Pd(100) surface carrying 6.6 adsorbed chlorine atoms per nm², with no termination before adsorption, 1.21 nm² cell | r2SCAN+rVV10 (remark: from a provisional projection; its electronic state is in doubt; r2SCAN+rVV10's magnetism here may be an artefact) | mean ICOHP of the intact Pd–Pd back bonds before modification, for surface Pd bonded to 2 Cl of the added atoms -0.94 eV | mean ICOHP per intact Pd–Pd back bond in the modified surface, surface Pd carrying 2 added Cl -0.82 eV